Calculated properties

We ran r2SCAN on ScMgAuIn [F-43m] and found that its Sc 3d electron count per atom (filled states) is 2.0, its centre of gravity of the occupied Sc 3d states with respect to the Fermi energy is -2.15 eV, its Au 5d electron count per atom (filled states) is 9.7, its centre of gravity of the occupied Au 5d states with respect to the Fermi energy is -5.08 eV, its In 5s electron count per atom (filled states) is 1.4 and its centre of gravity of the occupied In 5s states with respect to the Fermi energy is -6.18 eV.

We ran r2SCAN on cubic AgRuF6 [F-43m, #216] and found that its Ag 4d electron count per atom (filled states) is 10, its occupied Ag 4d band centre relative to the VBM is -0.44 eV, its Ru 4d electron count per atom (filled states) is 5.2, its occupied Ru 4d band centre relative to the VBM is -4.64 eV, its F 2p electron count per atom (filled states) is 5.5 and its occupied F 2p band centre relative to the VBM is -3.39 eV.

We ran r2SCAN on Y2Pt2Ga [Immm] and found that its Y 4d electron count per atom (filled states) is 2.0, its centre of gravity of the occupied Y 4d states with respect to the Fermi energy is -2.80 eV, its Pt 5d electron count per atom (filled states) is 8.9, its centre of gravity of the occupied Pt 5d states with respect to the Fermi energy is -3.85 eV, its Ga 4s electron count per atom (filled states) is 1.2 and its centre of gravity of the occupied Ga 4s states with respect to the Fermi energy is -6.99 eV.

When monoclinic Sr2Ir2In3Sn [Cm, #8] is calculated with r2SCAN, the Sn 5s electron count per atom (filled states) is 1.4, the centre of gravity of the occupied Sn 5s states with respect to the Fermi energy is -7.61 eV, the Sn 5p electron count per atom (filled states) is 2.9 and the centre of gravity of the occupied Sn 5p states with respect to the Fermi energy is -3.03 eV.

When ZnUO4 [Cmmm] is calculated with r2SCAN, the Zn 3d electron count per atom (filled states) is 9.9, the occupied Zn 3d band centre relative to the VBM is -4.55 eV, the U 6d electron count per atom (filled states) is 1.6, the occupied U 6d band centre relative to the VBM is -3.52 eV, the U 5f electron count per atom (filled states) is 2.5 and the occupied U 5f band centre relative to the VBM is -1.89 eV.

When monoclinic Sr2PtGe2 [C2/m, #12] is calculated with r2SCAN, the Pt 5d electron count per atom (filled states) is 9.2, the centre of gravity of the occupied Pt 5d states with respect to the Fermi energy is -3.21 eV, the Ge 4s electron count per atom (filled states) is 1.6, the centre of gravity of the occupied Ge 4s states with respect to the Fermi energy is -8.29 eV, the Ge 4p electron count per atom (filled states) is 3.4 and the centre of gravity of the occupied Ge 4p states with respect to the Fermi energy is -2.22 eV.

We ran r2SCAN on orthorhombic Y4GeSe3 [Cmmm, #65] and found that its Y 4d electron count per atom (filled states) is 2.1, its Ge 4s electron count per atom (filled states) is 1.3, its centre of gravity of the occupied Ge 4s states with respect to the Fermi energy is -8.71 eV, its Ge 4p electron count per atom (filled states) is 3.3, its centre of gravity of the occupied Ge 4p states with respect to the Fermi energy is -2.20 eV and its Se 4p electron count per atom (filled states) is 4.6.

We ran r2SCAN on monoclinic CuMg4Al9Si9O36 [P2, #3] and found that its Cu 3d electron count per atom (filled states) is 9.9, its occupied Cu 3d band centre relative to the VBM is -0.53 eV, its Al 3p electron count per atom (filled states) is 0.7, its occupied Al 3p band centre relative to the VBM is -5.58 eV, its Si 3p electron count per atom (filled states) is 0.9 and its occupied Si 3p band centre relative to the VBM is -6.55 eV.

We ran r2SCAN on monoclinic MgMn2Pd3 [P2/m, #10] and found that its Mn 3d electron count per atom (filled states) is 5.4, its centre of gravity of the occupied Mn 3d states with respect to the Fermi energy is -3.83 eV, its Pd 4d electron count per atom (filled states) is 9.5 and its centre of gravity of the occupied Pd 4d states with respect to the Fermi energy is -3.69 eV.

When cubic Pb3CdF8 [Pm-3m, #221] is calculated with r2SCAN, the F 2p electron count per atom (filled states) is 5.7 and the occupied F 2p band centre relative to the VBM is -2.65 eV.

When Ga4SnS7 [Pc] is calculated with r2SCAN, the Ga 4s electron count per atom (filled states) is 1.0, the occupied Ga 4s band centre relative to the VBM is -7.50 eV, the Ga 4p electron count per atom (filled states) is 1.7, the Sn 5s electron count per atom (filled states) is 1.9, the occupied Sn 5s band centre relative to the VBM is -4.72 eV and the Sn 5p electron count per atom (filled states) is 1.6.

When monoclinic CsBaPSe4 [P21/m, #11] is calculated with r2SCAN+rVV10, the Cs 5p electron count per atom (filled states) is 6.0, the occupied Cs 5p band centre relative to the VBM is -7.90 eV, the Ba 5p electron count per atom (filled states) is 6.0, the occupied Ba 5p band centre relative to the VBM is -12.31 eV, the P 3p electron count per atom (filled states) is 3.0 and the Se 4p electron count per atom (filled states) is 4.8.

When tetragonal Cr3MnRh4 [I4/mmm, #139] is calculated with r2SCAN, the Cr 3d electron count per atom (filled states) is 4.9, the centre of gravity of the occupied Cr 3d states with respect to the Fermi energy is -2.01 eV, the Mn 3d electron count per atom (filled states) is 5.5, the centre of gravity of the occupied Mn 3d states with respect to the Fermi energy is -2.91 eV, the Rh 4d electron count per atom (filled states) is 8.3 and the centre of gravity of the occupied Rh 4d states with respect to the Fermi energy is -2.80 eV.

When LaNbO4 [Cmc21] is calculated with r2SCAN, the O 2p electron count per atom (filled states) is 4.8 and the occupied O 2p band centre relative to the VBM is -1.92 eV.

When MgGa2Al2 [I4/mmm] is calculated with r2SCAN, the Ga 4s electron count per atom (filled states) is 1.1, the centre of gravity of the occupied Ga 4s states with respect to the Fermi energy is -7.32 eV, the Ga 4p electron count per atom (filled states) is 2.7, the centre of gravity of the occupied Ga 4p states with respect to the Fermi energy is -3.67 eV, the Al 3p electron count per atom (filled states) is 2.1 and the centre of gravity of the occupied Al 3p states with respect to the Fermi energy is -4.57 eV.

We ran r2SCAN on tetragonal Hf5Fe4In [P4/mmm, #123] and found that its In 5p electron count per atom (filled states) is 2.4 and its centre of gravity of the occupied In 5p states with respect to the Fermi energy is -3.19 eV.

We ran r2SCAN+U+rVV10 on tetragonal Sr2FeO3Br [P4/nmm, #129] and found that its Fe 3d electron count per atom (filled states) is 5.7, its occupied Fe 3d band centre relative to the VBM is -5.24 eV, its O 2p electron count per atom (filled states) is 5.3, its occupied O 2p band centre relative to the VBM is -2.13 eV, its Br 4p electron count per atom (filled states) is 5.7 and its occupied Br 4p band centre relative to the VBM is -2.14 eV.

We ran r2SCAN on hexagonal Sc4GeN3 [P63/mmc, #194] and found that its Sc 3d electron count per atom (filled states) is 1.6, its centre of gravity of the occupied Sc 3d states with respect to the Fermi energy is -3.43 eV, its Ge 4s electron count per atom (filled states) is 1.5, its centre of gravity of the occupied Ge 4s states with respect to the Fermi energy is -8.46 eV, its Ge 4p electron count per atom (filled states) is 3.0 and its centre of gravity of the occupied Ge 4p states with respect to the Fermi energy is -2.63 eV.

When CaLa2Fe3O9 [Pnma] is calculated with r2SCAN+U, the O 2p electron count per atom (filled states) is 5.0 and the occupied O 2p band centre relative to the VBM is -2.72 eV.

We ran r2SCAN on monoclinic K2Cr2SnS6 [C2/m, #12] and found that its Sn 5p electron count per atom (filled states) is 2.0, its S 3p electron count per atom (filled states) is 4.8 and its occupied S 3p band centre relative to the VBM is -2.10 eV.

We ran r2SCAN on orthorhombic Pd4Cu3Sb [Pmma, #51] and found that its Pd 4d electron count per atom (filled states) is 9.4, its centre of gravity of the occupied Pd 4d states with respect to the Fermi energy is -3.18 eV, its Cu 3d electron count per atom (filled states) is 9.8, its centre of gravity of the occupied Cu 3d states with respect to the Fermi energy is -2.36 eV, its Sb 5s electron count per atom (filled states) is 1.5 and its centre of gravity of the occupied Sb 5s states with respect to the Fermi energy is -10.54 eV.

When Cu4TeSe3 [Pmn21] is calculated with r2SCAN, the Cu 3d electron count per atom (filled states) is 9.6, the centre of gravity of the occupied Cu 3d states with respect to the Fermi energy is -2.64 eV, the Te 5s electron count per atom (filled states) is 1.8, the centre of gravity of the occupied Te 5s states with respect to the Fermi energy is -11.36 eV, the Te 5p electron count per atom (filled states) is 4.4 and the centre of gravity of the occupied Te 5p states with respect to the Fermi energy is -2.79 eV.

We ran r2SCAN+rVV10 on orthorhombic La5CoSb2 [Pbam, #55] and found that its La 5d electron count per atom (filled states) is 2.2, its centre of gravity of the occupied La 5d states with respect to the Fermi energy is -1.71 eV, its La 4f electron count per atom (filled states) is 0.2, its centre of gravity of the occupied La 4f states with respect to the Fermi energy is -1.50 eV, its Co 3d electron count per atom (filled states) is 7.9 and its centre of gravity of the occupied Co 3d states with respect to the Fermi energy is -1.81 eV.

We ran r2SCAN+rVV10 on monoclinic Ba6SbS2Cl3 [C2/m, #12] and found that its S 3p electron count per atom (filled states) is 5.4, its centre of gravity of the occupied S 3p states with respect to the Fermi energy is -4.00 eV, its Cl 3p electron count per atom (filled states) is 5.8 and its centre of gravity of the occupied Cl 3p states with respect to the Fermi energy is -6.60 eV.